Computed values

At the r2SCAN meta-GGA level, Ga₂ZnLu₂O₇ (P6₃mc) shows a density of 7.73 g cm⁻³, an energy relative to competing phases of 42 meV/atom and an E_coh per atom of 5.71 eV atom⁻¹. At the a learned potential, on a structure that the potential relaxed and DFT didn't level, Mg₂Li₂Te₃ (Cmcm) shows a MLIP-relaxed volume (no DFT relaxation) of 30.01 Å^3/atom, a formation energy from a machine-learning potential on its own relaxed structure without DFT relaxation of -1.040 eV atom⁻¹ and an energy relative to competing phases from a machine-learning potential, on a geometry optimized with the potential but not with DFT of 91 meV/atom. At the r2SCAN meta-GGA level, HfSc₂GeSe₆ (R-3) shows a density of 5.32 g cm⁻³, an energy relative to competing phases of 60 meV/atom and an E_coh per atom of 4.78 eV atom⁻¹. At the r2SCAN meta-GGA level, Pr3Pt3Sb4 (I-43d) (remark: 4f moments left out) shows a magnetic moment per atom of 0.0 μB per atom. According to r2SCAN+rVV10, Si₂O₇B₂ (010) (Cm) has a surface energy γ of 0.7 J m-2. According to r2SCAN meta-GGA, Zr8CN2 (C2/m) has a calculated energy band gap of 0.0 eV. According to r2SCAN meta-GGA, Zr₉C₃As₄N₃ (R3m) has a magnetic moment per atom of 0.0 μB per atom. At the HSEsol level, LiSr2SiF (Pmma) shows a calculated energy band gap of 0.0 eV. According to HSE06 hybrid DFT, MgCuPS₄ (I-4) has a calculated E_g^dir of 3.57 eV. According to HSE06 hybrid DFT, Al₅O₁₀As (P-1) has a calculated energy band gap of 5.2 eV. At the DFT (PBEsol) level, Bi₂NiYb (P4/nmm) shows a calculated energy band gap of 0.0 eV. According to DFT (PBEsol), orthorhombic rubidium molybdate (013) (Pnma) has an IP of 6.2 eV. According to r2SCAN meta-GGA, In₃CaGeN₅ (C222₁) has a bulk modulus K of 131 GPa. At the r2SCAN meta-GGA level, PdBaS (P2₁3) (spin-paired calculation) shows an average volume per atom of 24 Å^3/atom. At the r2SCAN meta-GGA level, OsSi₂P₄ (Cm) shows an average volume per atom of 16 Å^3/atom. According to r2SCAN meta-GGA, Na₃BiB₂O₆ (P2₁/c) has a calculated energy band gap of 4.3 eV. According to r2SCAN meta-GGA, Li₃TaO₄ (lithium orthotantalate) (P2/c) has a density of 5.93 g cm⁻³, an energy relative to competing phases of -25 meV/atom and an E_coh per atom of 5.72 eV atom⁻¹. According to HSE06 hybrid DFT, SnCrF₇ (C222₁) has a calculated energy band gap of 5.4 eV. According to HSE06 hybrid DFT, AlBaGeN₃ (P2₁) has a formation energy of -0.8 eV atom⁻¹. According to r2SCAN, against HSE06's band edges, an interstitial copper atom in ZrSr₂GeO₆ (I4/m) has a donor level below the CBM of 1.40 eV, an acceptor level above the VBM of 4.61 eV and a depth of the defect's deepest level from the nearer band edge of 2.24 eV. At the r2SCAN meta-GGA level, NbBiCa₂O₆ (R3) shows a magnetic moment per atom of 0.0 μB per atom. At the r2SCAN+U level, a neutral titanium vacancy in TiLu₃O₆ (Ia-3) (at the Ti-rich extreme) shows a ΔE_f of 3.5 eV. According to HSE06 hybrid DFT, Sr₃WO₆ (tristrontium tungstate) (R-3) has a calculated E_g^dir of 4.75 eV. At the r2SCAN meta-GGA level, Ga₄ZnPt₄Si₃ (R3m) shows a formation energy of -0.6 eV atom⁻¹. At the r2SCAN+rVV10 level, ScFr₆Sb₃ (P2₁/m) shows a modulus of elasticity in shear of 7 GPa and a modulus of elasticity of 18 GPa. At the r2SCAN meta-GGA level, BiZr8Te15 (Cm) shows a calculated energy band gap of 0.0 eV. At the HSE06 hybrid DFT level, Ba4Sn3O10 (I4/mmm) shows a HSE06 Fermi surface complexity factor for electrons of 1.1, a HSE06 electron effective mass along the lightest direction of 0.28 m₀, an effective mass m* of electrons along the axis of largest mass from the HSE06 hybrid functional of 0.75 m₀, a smallest HSE06 direct gap between the first and second conduction bands near the band edge of 1.36 eV, an assured N_v*K* for electrons (HSE06) of 1.1 and an assured HSE06 electron DOS effective mass of 0.37 m₀. At the DFT (PBEsol) level, Ta₄CN₃ (10-14) (P6₃/mmc) shows a surface energy γ of 3.1 J m-2. At the r2SCAN meta-GGA level, the (100) surface of LaAsO₄ (lanthanum arsenate) (I4₁/amd) shows a surface energy γ of 0.6 J m-2. At the r2SCAN meta-GGA level, an interstitial hydrogen atom in SnAl₂ZnN₄ (I-4) shows a volume change on inserting one H atom of 9.7 Å^3 and a net spin moment change of the simulation cell after inserting one hydrogen atom of 0.00 μ_B. According to r2SCAN+rVV10, MgCaTe₂ (R-3m) has a density of 4.59 g cm⁻³, an energy relative to competing phases of 34 meV/atom and an E_coh per atom of 3.70 eV atom⁻¹. At the r2SCAN (on a learned potential's structures, which DFT didn't relax again where its forces were small, with any size correction from that potential's own relaxations) level, Zr₂MgO₅ (Cmcm) shows an interstitial Cu migration barrier along the lowest-energy path of 1.34 eV.